Computed values

Crystal; Space group; System; Method; Remark; ⁴⁷Ti principal hyperfine coupling constant (smallest in magnitude) [MHz]; ⁴⁷Ti hyperfine matrix eigenvalue with the second-largest absolute value [MHz]; Principal value of A(⁴⁷Ti) with the largest magnitude [MHz]; Core contribution to A_iso(⁴⁷Ti) [MHz]
anatase TiO2; I41/amd; vanadium at the Ti position, charge +2, spin 1/2, about C1 symmetry, nucleus: Ti with 6 O at 1.84 to 2.07 Å, 2.07 Å from the atom with the most spin; HSE06; "hardly checked against measurements for such a metal; a lower, rearranged state exists"; 2.79; 3.34; 3.38; -1.21
AlN; -; Hf_Al–Ti_Al center, charge 0, spin 1, about C1 symmetry, nucleus: Ti with 4 N at 1.99 to 2.11 Å, part of the defect and with the most spin; HSE06; "transition-metal guests' couplings missed their lab check; much of the isotropic part may be the PAW potential's error; the orbital term is left out, and may be large"; -1.43; 16.3; 26.2; 34.0